Computed values

Compound & Case & Method & Remark & Log10 of the gas pressure in bar (25 °C) & Log10 of the gas pressure in bar (100 °C) & Log10 of the gas pressure in bar (400 °C) \\
\hline
one oxygen atom introduced into the amorphous WN structure & mean of cells, lowest-energy site at occupancy 0.5, equilibrated with ideal spin-triplet O2 gas & PBEsol on rescaled r²SCAN geometries & not checked against measurements; a most stable site has a host atom moved to another place, and a lower one may have been missed; the glass itself settled at a site, which makes this unsure; a learned potential made the glass & -83.3 & -64.6 & -31.5 \\
one chlorine atom introduced into the amorphous TiSi structure & gas-phase Cl2 in equilibrium with the half-filled most stable site, ideal-gas approximation, mean over simulation cells & PBEsol on rescaled r²SCAN geometries & not checked against measurements; a site's energy may be too low, if the glass itself settled; a most stable site has a host atom moved to another place, and a lower one may have been missed; a learned potential made the glass & -9.1 & -5.4 & 1.0 \\
an extra O atom in amorphous Ta4N5 & mean over cells, most stable site half filled in equilibrium with ideal triplet O2 gas & r2SCAN meta-GGA & not checked against measurements; a most stable site has a host atom moved to another place, and a lower one may have been missed; a learned potential made the glass & -144.0 & -113.2 & -58.7 \\
an extra Cl atom in amorphous Ti37Al27C36 & mean over cells, most stable site half filled in equilibrium with ideal Cl2 gas & RPBE on rescaled r²SCAN geometries & not checked against measurements; a site's energy may be too low, if the glass itself settled; a most stable site has a host atom moved to another place, and a lower one may have been missed; the glass itself settled at a site, which makes this unsure; a learned potential made the glass & -2.5 & -0.2 & 3.8 \\
one fluorine atom introduced into the amorphous Mo2C structure & gas-phase F2 in equilibrium with the half-filled most stable site, ideal-gas approximation, mean over simulation cells & PBEsol on rescaled r²SCAN geometries & not checked against measurements; a site's energy may be too low, if the glass itself settled; a most stable site has a host atom moved to another place, and a lower one may have been missed; a learned potential made the glass & -46.7 & -35.5 & -15.9 \\
one sulfur atom introduced into the amorphous Ti42Si8N50 structure & mean of cells, lowest-energy site at occupancy 0.5, equilibrated with ideal spin-triplet S2 gas & RPBE on rescaled r²SCAN geometries & not checked against measurements; the glass itself settled at a site, which makes this unsure; a most stable site has a host atom moved to another place, and a lower one may have been missed; a cell of the glass isn't fully settled; a site's energy may be too low, if the glass itself settled; a learned potential made the glass & -61.0 & -46.8 & -21.6 \\